First-principles data

[DFT (PBEsol)] Ca2MgRuO6 [C2/m], neutral Mg-on-Ru antisite, 40-atom cell: density of states within about 0.4 eV of the Fermi energy = 0.415 states/eV per atom, DOS spin polarization near E_F = 18.51 %, cell spin magnetic moment = 1.599 μB, maximum local spin moment = 0.342 μB
[DFT (PBEsol)] NpPd3 [Pm-3m, #221], point defect Pd_i^0, 32-atom supercell: density of states within about 0.4 eV of the Fermi energy = 1.823 states/eV per atom, cell spin magnetic moment = 0.000 μB, maximum local spin moment = 3.241 μB
[AM05] Cu (copper) [Fm-3m, #225], point defect Bi_Cu, substituted fraction x = 1/27 (remark: doubtful): density of states within about 0.4 eV of the Fermi energy = 0.324 states/eV per atom
[SG4] orthorhombic lanthanum titanium trioxide [Pnma, #62]: density of states within about 0.4 eV of the Fermi energy = 0.479 states/eV per atom
[hybrid DFT (HSE06)] SrLaPt2P2 [P-3m1, #164], point defect Vac_Pt^0, 24-atom supercell: density of states within about 0.4 eV of the Fermi energy = 0.206 states/eV per atom
[hybrid DFT (HSE06)] V4AlSe8 [F-43m, #216], point defect Al_i^0, 26-atom supercell: density of states within about 0.4 eV of the Fermi energy = 0.026 states/eV per atom, DOS spin polarization near E_F = 97.58 %, cell spin magnetic moment = 17 μB, maximum local spin moment = 2.508 μB
[hybrid DFT (HSE06)] YRh2As2 [P4/nmm, #129]: density of states within about 0.4 eV of the Fermi energy = 0.414 states/eV per atom
[DFT-LDA] Y2AgGa9 [P4/mmm, #123]: density of states within about 0.4 eV of the Fermi energy = 0.321 states/eV per atom
[DFT (r2SCAN)] Ta8Co3NiAl12 [R-3m, #166]: density of states within about 0.4 eV of the Fermi energy = 0.698 states/eV per atom, ΔE_mix vs. R-3m Ta2NiAl3 and R-3m Ta2CoAl3 = 1.304 meV atom⁻¹
[EV93] WAl3 [C2/m, #12], point defect H_i^0, 32-atom supercell: density of states within about 0.4 eV of the Fermi energy = 0.196 states/eV per atom
[hybrid DFT (HSE06)] Co2AlSi2 [P-3m1, #164]: density of states within about 0.4 eV of the Fermi energy = 0.238 states/eV per atom
[HISS] PdNb2Se6 [C2/m]: density of states within about 0.4 eV of the Fermi energy = 0.127 states/eV per atom
[HSE03] AgZn7Ga4 [P-3m1, #164], point defect Vac_Zn^0 (site 2 of 4), 48-atom supercell: density of states within about 0.4 eV of the Fermi energy = 0.300 states/eV per atom
[DFT (r2SCAN)] MoPd5CuAg [Fmm2, #42]: density of states within about 0.4 eV of the Fermi energy = 0.710 states/eV per atom, ΔE_mix vs. I4/mmm MoPd5Ag2 and I4/mmm MoPd5Cu2 = 20.47 meV atom⁻¹
[r2SCAN+D3(BJ)] BaPt2Cd4 [P42/mnm, #136], point defect Zn_Cd, substituted fraction x = 1/16: density of states within about 0.4 eV of the Fermi energy = 0.344 states/eV per atom
[DFT (PBEsol)] MnIr2Al3 [P4/mmm, #123], point defect Ge_Al (8-fold site), substituted fraction x = 1/12 (remark: doubtful: it relaxed to a cell whose proportions differ from the given one's by over 8%): density of states within about 0.4 eV of the Fermi energy = 0.430 states/eV per atom, DOS spin polarization near E_F = -61.40 %, cell spin magnetic moment = 5.333 μB, maximum local spin moment = 1.408 μB
[DFT (PBEsol)] LaIrSn [P31m, #157], point defect In_Sn, substituted fraction x = 1/9: density of states within about 0.4 eV of the Fermi energy = 0.598 states/eV per atom
[DFT (r2SCAN)] La2BiS [R-3m], Sr substituting for La, 1 in 14: density of states within about 0.4 eV of the Fermi energy = 0.431 states/eV per atom
[hybrid DFT (HSE06)] Al3NAsSb [Cm, #8], point defect Vac_N^0 (site 1 of 2), 36-atom supercell: density of states within about 0.4 eV of the Fermi energy = 0.129 states/eV per atom
[hybrid DFT (HSE06)] Ti4AuN3 [P63/mmc, #194], point defect B_N (site 2 of 2), 16.7% B-doped: density of states within about 0.4 eV of the Fermi energy = 0.340 states/eV per atom
[optB88-vdW] CaLa5 [P4/mmm], Zr substituting for Ca, 1 in 4: density of states within about 0.4 eV of the Fermi energy = 1.593 states/eV per atom
[DFT (PBEsol)] Zr5In3 [Cmmm, #65]: density of states within about 0.4 eV of the Fermi energy = 0.940 states/eV per atom, Hill-averaged shear modulus G_H = 39.40 GPa, Young's modulus E in the Hill approximation = 104.7 GPa, Poisson's ratio (Voigt–Reuss–Hill average) = 0.328
[TASK] Sc2HfP2 [P4/mbm, #127], point defect Cl_P, substituted fraction x = 1/16: density of states within about 0.4 eV of the Fermi energy = 0.606 states/eV per atom
[hybrid DFT (HSE06)] SrCa2Pt9 [C2/m, #12], point defect Hf_Ca, substituted fraction x = 1/6: density of states within about 0.4 eV of the Fermi energy = 0.451 states/eV per atom